Task: estimate the r²SCAN+rVV10//rev-vdW-DF2 result for SiHOC(CH3)(CHC(CH3)(O))/Mo(321) (remark: the same calculation in rev-vdW-DF2 missed its lab check).
Answer: ΔE_form (ref. CH4(g), H2O(g), SiH4(g), H2(g)) 0.78 eV

Q: What does r²SCAN+rVV10//rev-vdW-DF2 give for CH2NH2 on the Si-terminated IrSi(011) surface (axes b < a < c) (remark: the same calculation in rev-vdW-DF2 missed its lab check)?
A: The formation energy relative to CH4(g), NH3(g) and H2(g) is 0.11 eV.

Q: What does HISS give for chlorine substituting for oxygen in amorphous indium gallium zinc oxide (In:Ga:Zn = 4:2:3) (at an O site with original In–O bond lengths of 2.10, 2.11 and 2.18 Å, EF at the CBM, referenced to ½Cl2 and ½O2) (remark: a learned potential made the glass; not checked against measurements; one site in one model; may include the glass's own relaxation)?
A: The formation energy in charge state +1 is 0.96 eV.

Q: What does DD-PBE0 give for chlorine substituting for oxygen in amorphous indium gallium zinc oxide (In:Ga:Zn = 1:2:1) (n-type limit (EF at the CBM), chemical potentials set by ½Cl2 and ½O2, original first shell of the O site: Ga at 1.86 Å, In at 2.06 and 2.16 Å) (remark: a learned potential made the glass; not checked against measurements; one site in one model; may include the glass's own relaxation)?
A: The formation energy in charge state +1 is 2.39 eV.